{"formula": "180° wall with an (010) wall plane in the polar o-phase (Pca2_1) of ZrO2", "case": "with the tetragonal pattern reversed and the polar layers in register, which is locally Pbca, strained across the polar axis by 0% along a and -3% along b", "xc": "r2SCAN+rVV10", "avg. Zr bond length, mid-domain [angstrom]": 2.149, "mean bond length of Zr at the wall [angstrom]": 2.147, "mean bond length of Zr at the moving wall's transition state [angstrom]": 2.136}